Calculations on gaseous CHF2Cl⁺ (doublet, cation of: chlorodifluoromethane) with ωB97X-D3(BJ) yield an interatomic distance d(C-H) of 1.091 Å, a distance from central C to ligand F of 1.251 Å, an interatomic distance d(C-Cl) of 2.445 Å, a Cl–C–F valence angle of 99 deg, a Cl–C–H valence angle of 90 deg and a ∠F–C–F of 117 deg.
With ωB97X-D3(BJ), we obtain for the transition state of the gas-phase abstraction Ru(C6H6)(chd) + CH3 → Ru(cyclo[CH2CHCHCHCHCH])(C6H6) + CH4 (doublet path; chd: 1,3-cyclohexadiene) an interatomic distance R(C-H) of the cleaving bond of 1.27 Å, a Mayer bond index of the breaking C···H bond of 0.57, a d(C–H) of the forming bond of 1.43 Å and a MBO(C···H) for the bond being formed of 0.48.